At the r²SCAN level, ordered inverse spinel MgIn₂O₄ [P4₁22] shows an average electron effective mass of 0.26 mₑ.